According to rev-vdW-DF2, a GaSe multilayer of 4 layers with stacking sequence AbbA, CaaC, AbbA, BaaB (stacking order: bottom → top, anions: uppercase) (remark: not checked against measurements) has a mean on-site electrostatic potential of layer 2 with respect to that of layer 1 (layers labeled from the bottom) of 38.5 mV, a mean on-site electrostatic potential of layer 3 with respect to that of layer 2 (layers labeled from the bottom) of -25.9 mV and a mean on-site electrostatic potential of layer 4 with respect to that of layer 3 (layers labeled from the bottom) of -12.3 mV.
According to r²SCAN+rVV10, a 6-layer stack of BN in Ab Bc Ca Ab Bc Ab stacking (stacking order: bottom → top, anions: uppercase) (remark: not checked against measurements) has a mean on-site electrostatic potential of layer 2 with respect to that of layer 1 (layers labeled from the bottom) of 143.2 mV, an interlayer electron transfer from layer 1 up to layer 2 of -3.27 ×10¹² cm⁻², a mean on-site electrostatic potential of layer 3 with respect to that of layer 2 (layers labeled from the bottom) of 126.7 mV, an interlayer electron transfer from layer 2 up to layer 3 of -3.22 ×10¹² cm⁻², a mean on-site electrostatic potential of layer 4 with respect to that of layer 3 (layers labeled from the bottom) of 125.1 mV and an interlayer electron transfer from layer 3 up to layer 4 of -3.23 ×10¹² cm⁻².